Simulation summary

MACE-MPA-0 (machine-learned potential) predicts that Ta3Mo4 in R3m has a bulk modulus of 289 GPa.

MACE-MPA-0 (machine-learned potential) predicts that Y2InSbO7 in Ama2 has a bulk modulus of 150 GPa.

rVV10 predicts that Sc3AsS2Se4 in Cm has a bulk modulus of 40 GPa.

DFT (PBEsol) gives CaMgAsN3 in P21 a bulk modulus of 122 GPa.

DFT (PBEsol) gives orthorhombic Hf₃NbCN₃ in Immm a bulk modulus of 286 GPa.

PET-OMAD-S (machine-learned potential) gives NaMgHgSb in F-43m a bulk modulus of 37 GPa.

DFT (PBEsol) predicts that trigonal CdHgMg₄S₆ in P3m1 has a bulk modulus of 58 GPa.

DFT (PBEsol) gives triclinic ZnZrPbO₅ in P1̄ a bulk modulus of 140 GPa.

DFT (PBEsol) predicts that monoclinic BaCa₄O₅ in C2/m has a bulk modulus of 99 GPa.

r2SCAN meta-GGA gives EuCa3Zn2 in P4mm a bulk modulus of 25 GPa.

PET-OMat-S (machine-learned potential) gives orthorhombic ZnHg₂SSe₂ in Cmc2₁ a bulk modulus of 49 GPa.

DFT (PBEsol) predicts that tetragonal MgTaNi₂ in P4/mmm has a bulk modulus of 115 GPa.

DFT (PBEsol) gives Mo6PtAg in Pm-3 a bulk modulus of 267 GPa.

DFT (PBEsol) predicts that Cs2FeGeTe4 in I-42m has a bulk modulus of 18 GPa.

HISS gives tetragonal HfTiRuZn in I4/mmm a bulk modulus of 171 GPa.

HSE06+D3(BJ) predicts that monoclinic HfTh₂O₃I₆ in Cm has a bulk modulus of 51 GPa.

HSE06 hybrid DFT predicts that orthorhombic Co₄RuWSi₄ in Cmmm has a bulk modulus of 241 GPa.

MACE-MPA-0 (machine-learned potential) predicts that NaPtO6I in P312 has a bulk modulus of 45 GPa.

DFT (PBEsol) gives rhombohedral Hf₂InN in R3̄m a bulk modulus of 154 GPa.

PET-OMat-S (machine-learned potential) predicts that Hf2Ta2Al3 in P6/mmm has a bulk modulus of 140 GPa.

DFT (PBEsol) predicts that monoclinic Tl₄IrO₄ in C2/m has a bulk modulus of 23 GPa.

HSE06 hybrid DFT predicts that hexagonal ZrPdSi in P6̄m2 has a bulk modulus of 165 GPa.

PET-OMAD-S (machine-learned potential) predicts that Ga3P2As in Imm2 has a bulk modulus of 72 GPa.

PET-OMAD-S (machine-learned potential) predicts that monoclinic AuSbO₄ in C2/c has a bulk modulus of 44 GPa.